trigonal GaTiO3 [P-3] / r²SCAN / volume per atom: 13.4 Å3/atom